Simulation summary

Zn₃Cd₂TeSSe₃ in #6; N12; E_mix (ref. Cd₂Zn₃S₂Se₃ and Cd₂Zn₃Te₂Se₃, both R3m) 3.409 meV atom⁻¹